Calculated properties

With HSE06 hybrid DFT, we obtain for Au on Si's site next to interstitial Cr in diamond cubic Si [Fd-3m] (charge +1, spin 1, about C3v symmetry, nucleus: Au with 4 Si at 2.36 to 2.49 Å and 1 Cr at 2.59 Å, part of the defect, 2.59 Å from the atom with the most spin) (remark: transition-metal guests' couplings missed their lab check; may be spin-contaminated; rough, as it's sensitive to the k-mesh; the orbital term is left out, and may be large) a principal component of the ¹⁹⁷Au HFC tensor with the smallest absolute value of -9.65 MHz, a ¹⁹⁷Au principal hyperfine coupling constant of intermediate magnitude of -9.82 MHz, a ¹⁹⁷Au principal hyperfine coupling constant of largest magnitude of -9.82 MHz and a ¹⁹⁷Au isotropic hyperfine coupling from core spin polarization of 1.30 MHz.